{"compound": "Ta5N6", "space_group": "P63/mcm, no. 193", "system": "F interstitial, p(HF) = p(H2) = 1 bar, assuming no compound formation", "method": "r²SCAN+rVV10 on rescaled r²SCAN geometries", "remark": "not checked against measurements; the real crystal is probably full of vacancies, unlike this ideal one", "common logarithm of the equilibrium F-to-host atom ratio in solid solution at 100 °C": -36.7, "common logarithm of the equilibrium F-to-host atom ratio in solid solution at 400 °C": -22.6, "common logarithm of the equilibrium F-to-host atom ratio in solid solution at 800 °C": -16.0}
{"compound": "Hf", "space_group": "P63/mmc, no. 194", "system": "F interstitial, in equilibrium with F2 at 1 bar, compound phases excluded", "method": "r²SCAN", "remark": "not checked against measurements; beyond the dilute limit, so only a formal value", "common logarithm of the equilibrium F-to-host atom ratio in solid solution at 100 °C": 48.5, "common logarithm of the equilibrium F-to-host atom ratio in solid solution at 400 °C": 25.1, "common logarithm of the equilibrium F-to-host atom ratio in solid solution at 800 °C": 14.3}